potassium iridium oxide (K6Ir2O9) (Pmmn) by r2SCAN -> mass density 4.24 g/cm^3, decomposition energy (negative if stable) 11 meV per atom, E_coh per atom 3.98 eV atom⁻¹
Li2CaMgAl2N4 (P-1) by r2SCAN -> mass density 2.80 g/cm^3, decomposition energy (negative if stable) 62 meV per atom, E_coh per atom 4.45 eV atom⁻¹
intermetallic Sc4Ag2GaAl (P4/mmm) by r2SCAN -> mass density 5.19 g/cm^3, decomposition energy (negative if stable) 10 meV per atom, E_coh per atom 3.97 eV atom⁻¹, N(E_F) 0.56 per eV per atom
BiAs (R32) by r2SCAN+D4 -> mass density 7.66 g/cm^3, N(E_F) 0.25 per eV per atom
calcium nickel cobalt nitride (Ca2NiCoN2) (P42/mnm) by r2SCAN -> mass density 4.25 g/cm^3, decomposition energy (negative if stable) 9 meV per atom, E_coh per atom 4.58 eV atom⁻¹, N(E_F) 0.23 per eV per atom
yttrium silicide (Y2Si3) (Amm2) by r2SCAN+rVV10 -> mass density 4.28 g/cm^3, decomposition energy (negative if stable) 118 meV per atom, E_coh per atom 5.30 eV atom⁻¹, N(E_F) 0.45 per eV per atom
intermetallic CsCo2Al9 (P6/mmm) by r2SCAN -> mass density 3.77 g/cm^3, decomposition energy (negative if stable) 7 meV per atom, E_coh per atom 3.79 eV atom⁻¹, N(E_F) 0.29 per eV per atom
K2NiF4-type strontium orthotitanate by r2SCAN+rVV10 -> mass density 5.06 g/cm^3, decomposition energy (negative if stable) -10 meV per atom, E_coh per atom 6.29 eV atom⁻¹ [experimental value: density = 4.7 g/cm³]
Cs2Ba4Sc20Hf2Ge6N17 (Immm) by r2SCAN -> mass density 5.02 g/cm^3, decomposition energy (negative if stable) 110 meV per atom, E_coh per atom 5.66 eV atom⁻¹, N(E_F) 0.22 per eV per atom
cesium copper indium telluride (Cs2Cu3InTe4) (C2/c) by r2SCAN+rVV10 -> mass density 6.02 g/cm^3, E_coh per atom 3.25 eV atom⁻¹
ZnBe3Te4 (P-43m) by r2SCAN+rVV10 -> mass density 5.26 g/cm^3, decomposition energy (negative if stable) 17 meV per atom, E_coh per atom 3.38 eV atom⁻¹
sodium platinum selenide (Na2PtSe2) (Cmc21) by r2SCAN -> mass density 5.91 g/cm^3, decomposition energy (negative if stable) -35 meV per atom, E_coh per atom 3.55 eV atom⁻¹
Mn3Bi2S2 (I213) by r2SCAN -> mass density 6.87 g/cm^3, decomposition energy (negative if stable) 210 meV per atom, E_coh per atom 3.32 eV atom⁻¹, N(E_F) 0.26 per eV per atom
L21 Ru2MnSb by r2SCAN -> mass density 10.51 g/cm^3, decomposition energy (negative if stable) -72 meV per atom, E_coh per atom 4.83 eV atom⁻¹, N(E_F) 0.41 per eV per atom
intermetallic Sr2PtBi (Fm-3m) by r2SCAN+rVV10 -> mass density 8.33 g/cm^3, E_coh per atom 3.89 eV atom⁻¹, N(E_F) 0.781 per eV per atom
BaLaAu2Zn (Pmmn) by r2SCAN -> mass density 9.01 g/cm^3, decomposition energy (negative if stable) 109 meV per atom, E_coh per atom 3.50 eV atom⁻¹, N(E_F) 0.83 per eV per atom
ordered GeTe0.5Se1.5 (C2) by r2SCAN+rVV10 -> mass density 4.88 g/cm^3, decomposition energy (negative if stable) 14 meV per atom, E_coh per atom 3.35 eV atom⁻¹
Lu2YSiC (Cmcm) by r2SCAN -> mass density 7.73 g/cm^3, decomposition energy (negative if stable) 56 meV per atom, E_coh per atom 5.61 eV atom⁻¹, N(E_F) 0.36 per eV per atom
KW5ReAsTe7 (Pm) by r2SCAN -> mass density 7.95 g/cm^3, decomposition energy (negative if stable) 122 meV per atom, E_coh per atom 4.61 eV atom⁻¹, N(E_F) 0.34 per eV per atom
lead lanthanum sulfide (PbLaS) (Pmmn) by r2SCAN+rVV10 -> mass density 7.52 g/cm^3, decomposition energy (negative if stable) 60 meV per atom, E_coh per atom 5.07 eV atom⁻¹, N(E_F) 0.23 per eV per atom
Na12(CN2)5 (C2/m) by r2SCAN+rVV10 -> mass density 2.07 g/cm^3, decomposition energy (negative if stable) 13 meV per atom, E_coh per atom 4.26 eV atom⁻¹, N(E_F) 0.03 per eV per atom
bismuth rhodium telluride (BiRh2Te3) (P21) by r2SCAN -> mass density 9.49 g/cm^3, decomposition energy (negative if stable) 22 meV per atom, E_coh per atom 3.75 eV atom⁻¹, N(E_F) 0.63 per eV per atom
VBO4 (P21/c) by r2SCAN -> mass density 2.40 g/cm^3, decomposition energy (negative if stable) 22 meV per atom, E_coh per atom 6.19 eV atom⁻¹
GdCuHg10Se4S8 (P1) by r2SCAN+rVV10 -> mass density 7.39 g/cm^3, decomposition energy (negative if stable) 89 meV per atom, E_coh per atom 2.52 eV atom⁻¹
Sr2OsO6 (P42/mnm) by r2SCAN -> mass density 5.42 g/cm^3, decomposition energy (negative if stable) 79 meV per atom, E_coh per atom 5.21 eV atom⁻¹
lead platinum fluoride (PbPtF6) (R-3) by r2SCAN+rVV10 -> mass density 8.39 g/cm^3, decomposition energy (negative if stable) -145 meV per atom, E_coh per atom 3.85 eV atom⁻¹ [experimental value: PbPtF6 (BaGeF6 type, R-3m): density = 7.98 g/cm³ (powder)]
holmium palladium antimonide (HoPdSb) (P63mc) by r2SCAN -> mass density 9.82 g/cm^3, decomposition energy (negative if stable) 67 meV per atom, N(E_F) 0.08 per eV per atom
MgOsB2 (Pnma) by r2SCAN -> mass density 8.95 g/cm^3, decomposition energy (negative if stable) 42 meV per atom, E_coh per atom 5.74 eV atom⁻¹, N(E_F) 0.18 per eV per atom
potassium iridium silicide (KIr2Si2) (I4/mmm) by r2SCAN -> mass density 8.62 g/cm^3, decomposition energy (negative if stable) 41 meV per atom, E_coh per atom 5.43 eV atom⁻¹, N(E_F) 0.40 per eV per atom
Mo3SbSe5 (Cm) by r2SCAN+rVV10 -> mass density 7.12 g/cm^3, decomposition energy (negative if stable) 80 meV per atom, E_coh per atom 4.37 eV atom⁻¹
lead iron oxide (Pb8Fe2O11) (P4/nnc) by r2SCAN -> mass density 7.66 g/cm^3, decomposition energy (negative if stable) 54 meV per atom, E_coh per atom 4.30 eV atom⁻¹
KSrCaNF2 (P-3m1) by r2SCAN -> mass density 3.45 g/cm^3, E_coh per atom 4.28 eV atom⁻¹